ClMoNdO4 (Pbam) / HSE06 (remark: 4f levels left out) / calculated band gap: 3.80 eV
Co2Fe2Ni3 (C2/m) / HSE06 / calculated band gap: 0.00 eV